Computed values

We ran PBEsol on HSE06 geometries on an oxygen interstitial (O_i) in bixbyite In2O3 (charge +1, spin 1/2, about C1 symmetry, nucleus: In with 6 O at 2.08 to 2.21 Å, 3.15 Å from the atom with the most spin) (remark: the isotropic part lacks core polarization) and found that its isotropic ¹¹⁵In hyperfine coupling a is -33.4 MHz and its axial ¹¹⁵In hyperfine coupling b (A∥ = a + 2b) is -0.28 MHz.